We ran r2SCAN on a neutral vacant Nb site (Vac_Nb) (site 2 of 3) in Hf5Nb3CN7 (Pm, monoclinic) (32-atom simulation cell) and found that its mean outward relaxation of the nearest neighbours around the defect is 0.086 Å and its maximum host-atom displacement is 0.149 Å.
We ran r2SCAN on a neutral K vacancy in KTaN2 (I-42d) (32-atom cell) and found that its mean outward relaxation of the nearest neighbours around the defect is 0.036 Å and its maximum host-atom displacement is 0.288 Å.
We ran r2SCAN on a neutral Ag vacancy (site 1 of 3) in YAg9Bi2 (C2/m) (36-atom cell) and found that its mean outward relaxation of the nearest neighbours around the defect is -0.052 Å and its maximum host-atom displacement is 0.073 Å.
When a neutral vacant Ti site (Vac_Ti) in TiNi4Au (F-43m, cubic) (24-atom simulation cell) is calculated with r2SCAN, the mean outward relaxation of the nearest neighbours around the defect is 0.005 Å and the maximum host-atom displacement is 0.038 Å.
We ran r2SCAN on a neutral Zn-on-Cd antisite (next to 4 Se) in Cd3Zn2SSe4 (Cm) (30-atom cell) and found that its mean outward relaxation of the nearest neighbours around the defect is -0.156 Å and its maximum host-atom displacement is 0.214 Å.
When a neutral vacant As site (Vac_As) in MgRh6SiAs3 (P-6m2, hexagonal) (33-atom simulation cell) is calculated with r2SCAN, the mean outward relaxation of the nearest neighbours around the defect is 0.009 Å and the maximum host-atom displacement is 0.857 Å.
When neutral antisite Sn on the Ge sublattice (Sn_Ge) in GeSi2C2Sn (P63mc, hexagonal) (36-atom simulation cell) is calculated with r2SCAN, the mean outward relaxation of the nearest neighbours around the defect is 0.132 Å and the maximum host-atom displacement is 0.150 Å.
We ran r2SCAN on a neutral vacant Co site (Vac_Co) (11-fold site) in Co2PtCu4Al3 (P3m1, trigonal) (30-atom simulation cell) and found that its mean outward relaxation of the nearest neighbours around the defect is -0.025 Å and its maximum host-atom displacement is 0.201 Å.
When a neutral Au-on-In antisite (site 2 of 3) in Pd4AuIn3 (P4/mmm) (32-atom cell) is calculated with r2SCAN (remark: doubtful: the result may have an error that comes from the set-up or the analysis), the mean outward relaxation of the nearest neighbours around the defect is 0.002 Å.
When neutral antisite Sn on the Pt sublattice (Sn_Pt) (site 3 of 4) in Pt9Sn2Bi (P4/mmm, tetragonal) (24-atom simulation cell) is calculated with r2SCAN, the mean outward relaxation of the nearest neighbours around the defect is -0.003 Å and the maximum host-atom displacement is 0.165 Å.
We ran HSE06 on a neutral Te vacancy (3-fold site) in Cs2CaCd2Te4 (C2/m) (36-atom cell) and found that its mean outward relaxation of the nearest neighbours around the defect is -0.393 Å and its maximum host-atom displacement is 0.567 Å.
We ran r2SCAN on neutral antisite Au on the Sn sublattice (Au_Sn) in Zr6AuSn2 (P31m, trigonal) (27-atom simulation cell) and found that its mean outward relaxation of the nearest neighbours around the defect is -0.034 Å and its maximum host-atom displacement is 0.075 Å.
When a neutral Cu-on-Sc antisite (12-fold site) in Sc2Cu2Si3 (P21/m) (28-atom cell) is calculated with r2SCAN, the mean outward relaxation of the nearest neighbours around the defect is -0.030 Å and the maximum host-atom displacement is 0.108 Å.
When a neutral Ba vacancy in BaSrTiSe4 (P21/m) (28-atom cell) is calculated with r2SCAN, the mean outward relaxation of the nearest neighbours around the defect is 0.074 Å and the maximum host-atom displacement is 0.266 Å.
When a neutral vacant Zn site (Vac_Zn) (next to 4 Zn and 4 Zr) in ZrAuZn2 (F-43m, cubic) (32-atom simulation cell) is calculated with r2SCAN, the mean outward relaxation of the nearest neighbours around the defect is -0.076 Å and the maximum host-atom displacement is 0.154 Å.
When neutral antisite Sn on the Ga sublattice (Sn_Ga) in Mg3GaSn4 (Pmmm, orthorhombic) (32-atom simulation cell) is calculated with r2SCAN, the mean outward relaxation of the nearest neighbours around the defect is 0.069 Å and the maximum host-atom displacement is 0.155 Å.
When a neutral vacant Mn site (Vac_Mn) in HfMnInS3 (Cmcm, orthorhombic) (36-atom simulation cell) is calculated with r2SCAN (remark: not the ground state), the mean outward relaxation of the nearest neighbours around the defect is -0.005 Å and the maximum host-atom displacement is 0.280 Å.
We ran r2SCAN on a neutral Al vacancy (12-fold site) in ScCoAl5 (P4/mmm) (28-atom cell) and found that its mean outward relaxation of the nearest neighbours around the defect is -0.002 Å and its maximum host-atom displacement is 0.027 Å.
When a neutral vacant S site (Vac_S) (next to 2 Nb and 1 Ta) in Ta2NbMoS8 (Pmm2, orthorhombic) (24-atom simulation cell) is calculated with r²SCAN+D3(BJ), the mean outward relaxation of the nearest neighbours around the defect is 0.184 Å and the maximum host-atom displacement is 0.424 Å.
We ran r2SCAN on a neutral Ga-on-Al antisite in Al2GaB3N6 (P31m) (36-atom cell) and found that its mean outward relaxation of the nearest neighbours around the defect is 0.043 Å and its maximum host-atom displacement is 0.058 Å.
We ran r2SCAN on a neutral vacant Au site (Vac_Au) (next to 1 Au, 5 Hf and 4 Rh) in Hf2RhAu3 (P4mm, tetragonal) (24-atom simulation cell) and found that its mean outward relaxation of the nearest neighbours around the defect is -0.044 Å and its maximum host-atom displacement is 0.171 Å.
We ran r2SCAN on a neutral Ag-on-Se antisite (4-fold site) in Ba2Ag2Se3 (P-1) (28-atom cell) and found that its mean outward relaxation of the nearest neighbours around the defect is 0.059 Å and its maximum host-atom displacement is 0.242 Å.
When a neutral vacant Nb site (Vac_Nb) (next to 8 Nb) in TiTa2Nb5 (I4/mmm, tetragonal) (32-atom simulation cell) is calculated with r2SCAN, the mean outward relaxation of the nearest neighbours around the defect is -0.109 Å and the maximum host-atom displacement is 0.109 Å.
We ran r2SCAN on neutral antisite In on the Sc sublattice (In_Sc) (site 2 of 4) in Sc4In3N7 (Imm2, orthorhombic) (28-atom simulation cell) and found that its mean outward relaxation of the nearest neighbours around the defect is 0.038 Å and its maximum host-atom displacement is 0.055 Å.